Calculated properties

When interstitial F in amorphous In-Ga-Zn oxide (In:Ga:Zn = 3:1:1) (mean over sites) is calculated with DD-PBE0 (remark: a learned potential made the glass; not checked against measurements; a lower hop is often missed; one hop doesn't show how mobile it is), the lowest single-hop barrier (charge -1, F moves to another place) is 0.90 eV.

We ran PBE0-D3(BJ)//ωB97X-D3(BJ) on the exchange reaction Rh(CH2CHCH2)(CO)2(g) + SiCl(CH3)3(g) → RhCl(CO)2(g) + Si(CH2CHCH2)(CH3)3(g) (remark: not checked against measurements) and found that its reaction enthalpy at 298 K is 136.1 kJ/mol.

We ran PBE0-D3(BJ) on r2SCAN+rVV10 geometries on the reaction As-Se + NH3 → As-NH2 + H-Se of one molecule with one As-Se bond in amorphous phase of As2Se3 (arithmetic mean across 3 typical bonds) (remark: barely checked against measurements; a learned potential made the glass; probably about 0.2 eV too low, to judge by coupled cluster on molecules; at some sites the attacked bond doesn't fully break; a higher saddle may lie on the way; at some sites a higher saddle may lie on the way) and found that its transition-state energy (relative to the free gas and the empty glass) is 1.35 eV.

When the reaction Ca(HCOO)2* + 2 H* (on O) → Ca vacancy holding 2 H + Ca(HCOO)2(g) at a top Ca atom (originally bonded to 5 O) on unpassivated CaO(100) surface (1.37 nm² surface cell) is calculated with HSE06-D3(BJ)//r2SCAN+rVV10 (remark: not checked against measurements; a state may be metastable), the desorption energy of the etch product is 4.41 eV.

When the reaction HCHO* → CH2* + O* on Ir(111) precovered with 7.8 CO per nm² (1.03 nm² cell) is calculated with rev-vdW-DF2 (remark: the layer rearranges into a higher form than its reference, and a lower one may exist), the C-O distance in the transition state (breaking bond) is 2.15 Å, the magnitude of the transition state's imaginary frequency (rigid slab) is 359 cm-1, the net Bader charge on the adsorbate in the transition state is -0.68 e and the zero-point correction to the forward barrier is -0.06 eV.

When an Ar interstitial defect (Ar_i) in rutile GeO2 (lowest-energy state along the hop path) is calculated with HSE06 (remark: not checked against measurements), the relaxation volume (charge 0) is 23.1 Å³.

We ran optB88-vdW//rev-vdW-DF2 on Cu(hfac)(vtms) adsorbed on Al-terminated θ-CuAl2(001) precovered with 5.5 C2H5 per nm² (1.83 nm² cell, hfac: hexafluoroacetylacetonate, vtms: vinyltrimethylsilane, SiC5H12) (remark: the same calculation in rev-vdW-DF2 missed its lab check on clean surfaces; the surface itself rearranges; it may split as it lands; it binds differently on the clean surface) and found that its change in adsorption energy from the clean surface (positive if weaker) is 2.46 eV.

We ran r2SCAN ΔSCF on r2SCAN+rVV10 geometries on a C atom (in CH3; bonded to 3 H, and to Si of the surface) of reacted GaMe3 (split into C2H6BrGa (with Br from the slab, with no bond to the surface) and CH3 (on Si)) on Si(100)-(2×1):Br with Br–Si–Si–Br dimers (adsorbed at an areal density of 0.85/nm²) (remark: not checked against measurements; other products may be lower) and found that its core-level C 1s binding-energy shift (relative to C bonded to 3 H and Ga in gaseous GaMe3) is -0.61 eV, its initial-state part of the C 1s shift (relative to C bonded to 3 H and Ga in gaseous GaMe3) is 1.37 eV and its final-state (screening) part of the C 1s shift (relative to C bonded to 3 H and Ga in gaseous GaMe3) is -1.98 eV.

We ran LAK on r2SCAN geometries on a Ga atom (bonded to 4 O; 3.79 Å from the defect) at interstitial H (charge -1; as a hydroxyl; nearest metals Zn at 2.3 Å, Zn at 2.4 Å, Ga at 2.6 Å, Zn at 2.6 Å and In at 3.0 Å) in amorphous oxide with a metal composition of In:Ga:Zn = 1:3:6 (remark: such values missed their lab check; a learned potential made the glass; metals trap two of the electrons, and in HSE06 such forms are almost never as stable as charge +1; includes a lasting rearrangement of the glass) and found that its quadrupole coupling C_Q of ⁷¹Ga is 19.4 MHz.

When Ga on Si's site next to interstitial H in α-quartz SiO2 (P3221) (in its lowest form at each charge) is calculated with HSEsol (remark: the pair may not be bound; not checked against measurements), the transition level above valence band (0/-2) is 6.55 eV, the pressure coefficient of the transition level's height above the valence band (0/-2) is 34 meV/GPa and the pressure coefficient of the transition level's depth below the conduction band (0/-2) is 70 meV/GPa.

When a lone Fe ad-atom directly on MgO(100), with no layer in between is calculated with rev-vdW-DF2 (remark: the same calculation in r2SCAN+rVV10 missed its lab check on metal adatoms), the adsorption energy from the free atom (negative if bound) is -1.443 eV.

When the third intermediate in the aqueous cleavage of the Si-N bond of Si(NHSiH3)2(NH2)-NHSiH3 (a cluster model of silicon nitride) by acid hydrolysis with H3O⁺ (3 further explicit waters, etchant at 1 mol/L, associative path; at this point: adduct) is calculated with B3LYP-D4/C-PCM, the Si-N distance (bond to the leaving group) is 1.754 Å and the angle between the new bond and the bond to the leaving group is 119 degrees.

We ran CCSD(T)//ωB97X-D3(BJ) on the gas-phase dissociative ionization e⁻ + C2F5CH=CH2 → CH2CHCF2⁺ + CF3 + 2 e⁻ (parent molecule: 3,3,4,4,4-pentafluoro-1-butene) and found that its thermochemical threshold energy at 0 K is 11.40 eV.

We ran HSE06 + one-dimensional multiphonon theory on the N–Fe complex (N_i–Fe_Ga) in GaN (total magnetic moment 4 μB for q = 0 and 3 μB for q = -1) (remark: such values missed their lab check badly, and real capture can be far faster) and found that its direct multiphonon capture cross-section at 300 K (electron capture at charge 0) is 2e-16 cm², its direct multiphonon capture cross-section at 150 K (electron capture at charge 0) is 2.7e-16 cm², its direct multiphonon capture cross-section at 450 K (electron capture at charge 0) is 1.6e-16 cm², its direct multiphonon capture coefficient at 300 K (electron capture at charge 0) is 5.2e-09 cm³/s and its activation energy of the capture cross-section near 300 K (electron capture at charge 0) is -0.01 eV.

When ion-pair production in the gas phase (e + TeCl(NiPr2) → Te(NiPr2)⁺ + Cl⁻ + e) is calculated with PBE0-D3(BJ)//ωB97X-D3(BJ) (remark: not checked against measurements; a ground state's spin is unsure), the thermochemical threshold energy at 0 K is 6.33 eV.

When the reaction Ga(Me2amd)* + F* + H(Me2amd)(g) → Ga(Me2amd)2* + HF(g) (Me2amd = N,N'-dimethylacetamidinate) at a top Ga atom (originally bonded to 5 F) on amorphous-phase GaF3 (1.39 nm² surface cell) is calculated with r2SCAN+rVV10 (remark: not checked against measurements; one site of one small amorphous model), the reaction energy of the ligand's uptake is -0.34 eV.